{"formula": "Pd2ZrGa", "sg": "Fm-3m", "xc": "r²SCAN", "mass density [g/cm^3]": 9.39, "energy relative to the most stable decomposition products [meV per atom]": 50, "electronic density of states at the Fermi level N(EF) [per eV per atom]": 0.65}
{"formula": "InTeBr", "sg": "P3m1, #156", "xc": "r2SCAN+rVV10", "mass density [g/cm^3]": 4.83, "energy of cohesion [eV atom⁻¹]": 2.86}